Simulation summary

- fluorinated α-Al2O3(0001) with 10.2×10¹⁴ F/cm², reaction Al* + F* + Ga(NMe2)3(g) → Al(NMe2)* + GaF(NMe2)2(g) at a top Al atom (originally bonded to 3 F and 3 O), restructured surface, 1.37 nm² supercell: rev-vdW-DF2//r2SCAN+rVV10 (remark: not checked against measurements; the starting site has a lower form; the surface has many rebuilt forms, and lower ones may exist) reaction energy of the ligand's uptake -0.68 eV
- NiCl2 surface with (10-14) orientation, reaction Ni* + Cl* + HNMe2(g) → Ni(NMe2)* + HCl(g) at a top Ni atom (originally bonded to 5 Cl), 1.44 nm² surface cell: HSE06-D3(BJ)//r2SCAN+rVV10 (remark: not checked against measurements) reaction energy of the ligand's uptake 0.73 eV
- (100) surface of β-ZrF4 with one ZrF4 unit added, reaction Zr* + F* + Hacac(g) → Zr(acac)* + HF(g) at the added Zr atom (originally bonded to 6 F), 1.54 nm² surface cell: ωB97M-V//r2SCAN+rVV10 (remark: not checked against measurements) reaction energy of the ligand's uptake -0.94 eV
- clean a-HfO2, reaction Hf(tfac)* + Htfac(g) → Hf(tfac)2* + H* (on O) (tfac = trifluoroacetylacetonate) at a top Hf atom (originally bonded to 5 O), 1.19 nm² surface cell: ωB97M-V//r2SCAN+rVV10 (remark: not checked against measurements; a state may be metastable; crowded by its periodic images; one patch of a glass that a learned potential made) reaction energy of the ligand's uptake -2.11 eV
- fluorinated hexagonal wurtzite (P6_3mc) ZnO(10-10) with 11.9 F/nm², reaction Zn* + PEt3(g) → Zn(PEt3)* at a top Zn atom (originally bonded to 4 F and 1 O), 1.34 nm² surface cell: RPBE//r2SCAN+rVV10 (remark: not checked against measurements; a state may be metastable; the surface is metastable, as it has a lower form) reaction energy of the ligand's uptake 0.16 eV
- β-Ga2O3(010) slab with a fluorinated surface holding 11.6 F per nm², reaction Ga(N2H4)* + N2H4(g) → Ga(N2H4)2* at a top Ga atom (originally bonded to 3 F and 2 O), 1.37 nm² surface cell: r2SCAN+rVV10 (remark: not checked against measurements; a state may be metastable; the surface is metastable, as it has a lower form) reaction energy of the ligand's uptake -1.35 eV
- five-coordinate site of GaF3(01-12), reaction Ga* + F* + Hhfac(g) → Ga(hfac)* + HF(g) at a top Ga atom (originally bonded to 5 F), 2.01 nm² surface cell: HSE06-D3(BJ)//r2SCAN+rVV10 (remark: not checked against measurements) reaction energy of the ligand's uptake -0.70 eV
- HfF4 surface with (100) orientation, reaction HfI3* + F* + SiI4(g) → HfI4* + SiFI3(g) at a top Hf atom (originally bonded to 6 F), 1.52 nm² surface cell: rev-vdW-DF2//r2SCAN+rVV10 (remark: not checked against measurements) reaction energy of the ligand's uptake 0.42 eV